Simulation summary

* Mo5 Ta2 Ti1 [I4/mmm]: PET-MAD-S 1.6 (machine-learned potential) shear modulus (Hill average) 69.80 GPa, Young's modulus (Hill average) 185.0 GPa, elastic constant C11 264.7 GPa, elastic constant C12 147.1 GPa, elastic constant C13 114.7 GPa, elastic constant C33 303.7 GPa
* ordered NbPdGe0.5Si0.5 [Pmc2_1]: PET-OMat-S (machine-learned potential) shear modulus (Hill average) 75.44 GPa, Young's modulus (Hill average) 198.8 GPa, Poisson's ratio (Hill average) 0.318, longitudinal speed of sound in a polycrystal 5.669 km/s, transverse speed of sound in a polycrystal 2.931 km/s, elastic Debye temperature 389.8 K
* ordered In0.75Ga0.125Al0.125N [P3m1]: PET-OMat-S (machine-learned potential) shear modulus (Hill average) 63.77 GPa, Young's modulus (Hill average) 164.8 GPa, elastic constant C11 222.2 GPa, elastic constant C12 98.12 GPa, elastic constant C13 76.96 GPa, elastic constant C33 240.8 GPa
* Ag2 Co1 In2 Pd1 [P3m1]: PET-OMat-S (machine-learned potential) shear modulus (Hill average) 19.80 GPa, Young's modulus (Hill average) 55.62 GPa, elastic constant C11 154.5 GPa, elastic constant C12 82.95 GPa, elastic constant C13 60.49 GPa, elastic constant C33 158.1 GPa
* MnNi2Al4 [R-3m]: PET-OMat-S (machine-learned potential) shear modulus (Hill average) 74.85 GPa, Young's modulus (Hill average) 186.7 GPa, elastic constant C11 229.9 GPa, elastic constant C12 89.94 GPa, elastic constant C13 57.02 GPa, elastic constant C33 240.1 GPa
* ordered In0.25Al0.75P0.75As0.25 [P3m1], at the lattice parameters of GaAl3P3As: DFT (r2SCAN) shear modulus (Hill average) 43.22 GPa, Young's modulus (Hill average) 113.7 GPa, elastic constant C11 166.1 GPa, elastic constant C12 78.01 GPa, elastic constant C13 60.34 GPa
* AgRh7 [R-3m]: SevenNet-l3i5 (machine-learned potential) shear modulus (Hill average) 67.17 GPa, Young's modulus (Hill average) 182.2 GPa, elastic constant C11 351.1 GPa, elastic constant C12 168.4 GPa, elastic constant C13 126.9 GPa, elastic constant C33 354.6 GPa
* Ba1 La1 O6 Ti2 [P4/mmm]: SevenNet-l3i5 (machine-learned potential) shear modulus (Hill average) 81.24 GPa, Young's modulus (Hill average) 208.7 GPa, elastic constant C11 263.0 GPa, elastic constant C12 112.5 GPa, elastic constant C13 104.8 GPa, elastic constant C33 283.1 GPa